Simulation summary

RuCl2(CO)3 on NH/Ru(0001) at a precoverage of 7.9 NH/nm², in-plane cell area 1.02 nm²
functional: r²SCAN+rVV10//rev-vdW-DF2
remark: the same calculation in rev-vdW-DF2 missed its lab check on clean surfaces; the layer rearranges into a higher form than its reference, and a lower one may exist; an adsorbed state may be short-lived; it may split as it lands
adsorption energy difference from the bare surface (positive if weaker): 1.32 eV